| Compound | Symmetry | Method | Remark | Result |
|---|---|---|---|---|
| C14H6N6Se | P1 | r2SCAN+D4 | - | atomic volume 10 Å3/atom |
| Ag2CuSbO4 | Cm | r2SCAN+rVV10 | the magnetic order is undecided | maximum atomic magnetic moment μ_max 0.77 μ_B; magnetization 0.12 T; Fermi-level spin polarization magnitude 63 %; E(lowest non-FM order) − E(FM) 0.0 meV per magnetic atom |
| trigonal Fe2Co3Si | #164 | DFT-r2SCAN | - | magnetization M 1.8 μB per atom |
| monoclinic GeNbO3F(100) surface | #14 | DFT-r2SCAN | - | IP 7.0 eV |